Ba3Cu2Pt7 (R-3m, No. 166) by r2SCAN → Fermi-level DOS including spin-orbit effects 0.41 per eV per atom
GdGe2Pt2 (P4/nmm, No. 129) by r2SCAN → Fermi-level DOS including spin-orbit effects 0.49 per eV per atom
AsBi2SeY4 (P2/m, No. 10) by r2SCAN+rVV10 → Fermi-level DOS including spin-orbit effects 0.27 per eV per atom
Au2CuGa (Amm2, No. 38) by r2SCAN → Fermi-level DOS including spin-orbit effects 0.26 per eV per atom
Sn3Y3Zn (C2/m, No. 12) by r2SCAN → Fermi-level DOS including spin-orbit effects 0.47 per eV per atom
La6P2SnTe3 (C2/m, No. 12) by r2SCAN+rVV10 → Fermi-level DOS including spin-orbit effects 0.42 per eV per atom
Ta6Nb3Mo (P21/m) by r2SCAN → Fermi-level DOS including spin-orbit effects 1.16 per eV per atom
InIr3Sc2 (P-3m1, No. 164) by r2SCAN → Fermi-level DOS including spin-orbit effects 0.06 per eV per atom
AuCu6Sn (P-6m2, No. 187) by r2SCAN → Fermi-level DOS including spin-orbit effects 0.30 per eV per atom
Pu3I3Cl5 (Amm2) by r2SCAN+rVV10 → Fermi-level DOS including spin-orbit effects 0.93 per eV per atom
Ni2Ir (Cm) by r2SCAN → Fermi-level DOS including spin-orbit effects 1.19 per eV per atom, cohesive energy per atom with spin-orbit coupling (SOC) 5.14 eV/atom
Au4YZn2 (I4/mmm, No. 139) by r2SCAN → Fermi-level DOS including spin-orbit effects 0.41 per eV per atom
Ca2Ge4MgPt3 (P-4m2, No. 115) by r2SCAN → Fermi-level DOS including spin-orbit effects 0.44 per eV per atom
HfTi3Zn8 (P3m1) by r2SCAN → Fermi-level DOS including spin-orbit effects 0.47 per eV per atom, cohesive energy per atom with spin-orbit coupling (SOC) 2.94 eV/atom
Ca2RhIrZn (Imm2) by r2SCAN → Fermi-level DOS including spin-orbit effects 0.60 per eV per atom, cohesive energy per atom with spin-orbit coupling (SOC) 3.93 eV/atom
Sb2ScY3 (Immm, No. 71) by r2SCAN+rVV10 → Fermi-level DOS including spin-orbit effects 0.88 per eV per atom
Sr2CaRh4Sn3 (P-4m2) by r2SCAN → Fermi-level DOS including spin-orbit effects 0.46 per eV per atom
HINpTe (R3m, No. 160) by r2SCAN+rVV10 → Fermi-level DOS including spin-orbit effects 0.48 per eV per atom
BiLaSi (Cmcm, No. 63) by r2SCAN+rVV10 → Fermi-level DOS including spin-orbit effects 0.31 per eV per atom
AgSn2Sr2 (C2/m, No. 12) by r2SCAN → Fermi-level DOS including spin-orbit effects 0.37 per eV per atom
Bi2MnO8Pd3 (P-1, No. 2) by r2SCAN+U → Fermi-level DOS including spin-orbit effects 0.26 per eV per atom
Pd2Te3 (R-3c) by r2SCAN+rVV10 → Fermi-level DOS including spin-orbit effects 0.50 per eV per atom
AlPtRuSc (F-43m, No. 216) by r2SCAN → Fermi-level DOS including spin-orbit effects 0.07 per eV per atom, cohesive energy per atom with spin-orbit coupling (SOC) 5.74 eV/atom
LaSb3 (Pm-3m, No. 221) by r2SCAN+rVV10 → Fermi-level DOS including spin-orbit effects 0.58 per eV per atom